We ran DFT-PBEsol on hexagonal LaH2F [P6/mmm] (-3% uniaxial strain along [11-20], other dimensions held) and found that its energy relative to the unstrained cell is 5.453 meV/atom and its uniaxial stress, positive in tension is -3.465 GPa.